{"formula": "Co3TeCl4", "sg": "No. 24", "xc": "r2SCAN+U", "heat of formation [eV per atom]": -0.73}
{"formula": "La2IrAu", "sg": "No. 57", "xc": "r²SCAN", "heat of formation [eV per atom]": -0.89}
{"formula": "MgAu6Ga2", "sg": "No. 189", "xc": "GGA-PBE", "heat of formation [eV per atom]": -0.21}
{"formula": "K3CoO2", "sg": "P42/mnm", "xc": "GGA-PBE", "heat of formation [eV per atom]": -1.05}
{"formula": "TmMg5In3", "sg": "No. 38", "xc": "r²SCAN", "heat of formation [eV per atom]": -0.22}
{"formula": "HgMnTeO6", "sg": "P312", "xc": "r2SCAN+U", "heat of formation [eV per atom]": -1.27}
{"formula": "Pb2PaO4Cl", "sg": "P4/mmm", "xc": "r2SCAN+rVV10", "heat of formation [eV per atom]": -2.56}
{"formula": "ReOCl3", "sg": "No. 136", "xc": "r²SCAN", "heat of formation [eV per atom]": -1.09}
{"formula": "Li5Fe3O8", "sg": "No. 22", "xc": "r2SCAN+U", "heat of formation [eV per atom]": -1.86}
{"formula": "K2HfS3", "sg": "Cmc21", "xc": "GGA-PBE", "heat of formation [eV per atom]": -1.51}
{"formula": "Ca7Fe2O10", "sg": "No. 139", "xc": "r2SCAN+U", "heat of formation [eV per atom]": -2.79}
{"formula": "Li4GeO4", "sg": "No. 63", "xc": "GGA-PBE", "heat of formation [eV per atom]": -1.99}
{"formula": "MgPd2Zn", "sg": "No. 123", "xc": "r²SCAN", "heat of formation [eV per atom]": -0.66}
{"formula": "Cs6InSb3", "sg": "No. 11", "xc": "GGA-PBE", "heat of formation [eV per atom]": -0.44}
{"formula": "CaAuSi", "sg": "No. 44", "xc": "GGA-PBE", "heat of formation [eV per atom]": -0.69}
{"formula": "HfO", "sg": "No. 189", "xc": "r²SCAN", "heat of formation [eV per atom]": -2.79}